First-principles data

We ran DFT-PBE on the (001) surface plane of tetragonal LiInO2 (lithium indium oxide) [I4_1/amd] (d_slab = 9.3 Å) and found that its electron affinity is 4.06 eV. We ran HSE06@PBE on tetragonal ordered Ga0.2Al0.8P(100) surface [I-4] (d_slab = 13.1 Å) and found that its electron affinity is 4.48 eV. We ran PBE+D3(BJ) on a sheet of Sn2GeSe6 [C2/m] (1 layer) and found that its electron affinity is 5.41 eV. We ran DFT-HSE06 on tetragonal ordered Hf0.5Ti0.5O2(110) surface [I4_1md] (d_slab = 9.4 Å) and found that its electron affinity is 4.05 eV. When a two-dimensional crystal of WSTe is calculated with vdW-DF-cx (remark: doubtful), the electron affinity is 3.24 eV. When the (10-10) surface plane of hexagonal BaCl2 (barium chloride) [P-62m] (d_slab = 6.9 Å) is calculated with DFT-PBEsol, the electron affinity is 2.31 eV. When monoclinic ordered Ga0.5Al1.5S3(010) surface [Cm] (d_slab = 3.6 Å) is calculated with HSE06@PBE, the electron affinity is 3.60 eV. When a two-dimensional crystal of hexagonal BN (boron nitride) [P-6m2] (1L nanosheet) is calculated with r2SCAN+rVV10, the electron affinity is 0.87 eV. In experiments on BN (cubic, F-43m), the electron affinity is -0.3 eV.